First-principles data

## RuH2(PF3)(ads) on Ru(0001)
rev-vdW-DF2 results
d_min(Ru_ads-Ru_surf): 2.35 Å
nearest-neighbour H_ads–Ru_surf distance: 1.94 Å
length of the Ru–P bond in the adsorbed state: 2.23 Å
length of the F–P bond in the adsorbed state: 1.58 Å
d_max(Ru-H) within the adsorbate: 1.90 Å